DFT results

Ta2O5 [Pmmn], -1.5% uniaxial strain along [001] by DFT (PBEsol) -> m_e* 0.40 m_0
ordered MgGe₀.₅Si₀.₅O₃ [R3, No. 146] by DFT (r2SCAN) -> m_e* 0.42 m_0